DFT results

## CuBi5S8 (space group C2, #5)
HSE results
calculated direct gap E_g^dir: 0.79 eV
calculated SOC-corrected band gap: 0.29 eV

## Bi2SeS2 (space group Pnma), (100) surface
r2SCAN+rVV10 results
semilocal ionization energy: 5.61 eV
electron affinity χ from a semilocal functional: 4.17 eV

## LaNi4As3O12(0 1 0) surface (space group P1, #1)
r2SCAN+U+rVV10 results
surface energy σ: 0.96 J/m^2

## Re3Ti (space group Immm, #71), neutral vacancy on the titanium sublattice
r²SCAN results
M_tot(with vacancy) − M_tot(pristine): 0.00 μB

## defect chalcopyrite CdGa2S4 (space group I-4)
HSE results
calculated direct gap E_g^dir: 3.27 eV
calculated SOC-corrected band gap: 3.24 eV
mass per unit volume: 3.90 g/cm^3
energy above the lowest-energy combination of other phases: -30 meV per atom
measured: smallest direct gap = 3.25 eV (thiogallate, 300 K, forbidden transition, optical), band gap = 3.54 eV (photoconductivity response), density = 4.03 g/cm³ (defect chalcopyrite)

## Lu2H3As3O9 (space group Pnma, #62)
r²SCAN results
formation enthalpy: -1.75 eV per atom

## TaRu5Si4 (space group R-3m), slab: large
r²SCAN results
ΔE_H2O* (r2SCAN): -1.14 eV
ΔE_NH3* (r2SCAN): -1.55 eV
E_ads(H2O) − E_ads(NH3) (r2SCAN): 0.413 eV

## K2Nb3F9 (space group C2/m), (001) surface
r²SCAN results
E_vac − E_VBM: 4.13 eV

## GaNi12Ti3 (space group P-6m2, #187)
r²SCAN results
calculated band gap: 0.00 eV

## Sr3PbNiO6 (space group R-3c)
r²SCAN results
formation enthalpy: -2.10 eV per atom

## ZnRbBr3(1 0 -1) surface (space group C2/c, #15)
r2SCAN+rVV10 results
energy of adsorption of CO using the density functional chosen for this attempt: -0.223 eV

## Co9Hf2Tb(0001) surface (space group R-3m, #166)
RPBE results
ΔE_N (RPBE): -1.06 eV